Simulation summary

tetragonal ordered Mg2In2.5Al0.5 [P4/mmm, tetragonal] | r²SCAN | volume: 22.4 Å^3/atom
orthorhombic Ga3Cu4Ca2 [Cmce, orthorhombic] | r²SCAN | Ca-3d N(E_F) per eV per Ca atom: 0.33 | Cu-3d N(E_F) per eV per Cu atom: 0.094 | Ga-4s N(E_F) per eV per Ga atom: 0.056 | Ga-4p N(E_F) per eV per Ga atom: 0.48
BaSrAg2 [Fm-3m] | r²SCAN | free-carrier plasma frequency: 4.31 eV | Fermi-surface rms average of v_F: 5.35 ×10⁵ m/s | ρ_0 × λ: 14.6 ×10⁻¹⁶ Ω m²
hexagonal Al3Ga2Ca3 [P63/mmc, hexagonal] | r²SCAN | number of 4s electrons per gallium atom in filled states: 1.4 | centre of gravity of the occupied Ga 4s states with respect to the Fermi energy: -5.81 eV | number of 4p electrons per gallium atom in filled states: 2.9 | centre of gravity of the occupied Ga 4p states with respect to the Fermi energy: -2.02 eV | number of 3p electrons per aluminum atom in filled states: 2.5 | centre of gravity of the occupied Al 3p states with respect to the Fermi energy: -3.13 eV